DFT results

Ce4N2Te3 (C2/m) was studied in r²SCAN+rVV10, where its formation energy equals -1.80 eV/atom.

Within DFT (r2SCAN), hexagonal CePt2Sn (#194) is found to have a formation energy of -1.00 eV/atom.

orthorhombic FrYCuS3 (#63) was studied in r²SCAN+rVV10, where its formation energy equals -1.49 eV/atom.

monoclinic K3Na3CrBr8 (#12) was studied in r²SCAN+U+rVV10, where its formation energy equals -1.68 eV/atom.